Computed values

Si_Al in RuAl(110) (Al/Ru-terminated, site depth 2.1 Å) / rev-vdW-DF2 (remark: this method missed its lab check on pure metals) / energy to replace one aluminum atom with silicon using the elemental solids as reservoirs: -0.36 eV / seg. energy (ref. like site at depth 4.2 Å, negative favors this site): 0.00 eV
one In atom filling a single Si vacancy 2.5 Å beneath the Ni/Si-terminated (111) facet of NiSi, axes chosen so that b < a < c / r2SCAN+rVV10 on rescaled rev-vdW-DF2 geometries (remark: the same calculation in rev-vdW-DF2 missed its lab check on pure metals) / ΔE for host + InH₃(g) → host with In in place of one Si + 3/2 H₂(g) + Si(s): -0.76 eV / seg. energy (ref. like site at depth 4.9 Å, negative favors this site): 0.01 eV